DFT results

Calculations on RbBeInBr4 [P21/m, #11] with r2SCAN+rVV10 shifted to the HSE06 gap yield a refractive index in the long-wavelength limit of 1.91, an optical dielectric constant of 3.66, an index of refraction n for 589 nm light of 1.97, a zero-frequency electronic birefringence Δn(0) of 0.025, a birefringence at a wavelength of 589 nm of 0.030 and an Abbe coefficient of 21.